Computed values

beta-NaN$_3$, under 9 GPa pressure by PBEsol => length of lattice vector a 3.251 angstrom, cell length c 15.24 angstrom, mass density 2.321 g/cm³, mean nearest-neighbor separation 1.462 angstrom, d$_{min}$(N–first shell) 1.175 angstrom, largest N–ligand distance in the first coordination shell 1.175 angstrom; vs measured: NaN3 (F5_1 type, R-3m) at ambient pressure: a = 3.64, c = 15.2 Å; NaN3 (F5_1, trigonal, R-3m) at ambient pressure: density = 1.846 g/cm³
Na2O (Fm-3m) by PET-OMAD-S (machine-learned potential) => directionally averaged lattice thermal conductivity κ$_L$ at 300 K 6.725 W m-1 K-1, Tr(κ$_L$)/3 at 300 K with zero isotopic mass variance 6.726 W m-1 K-1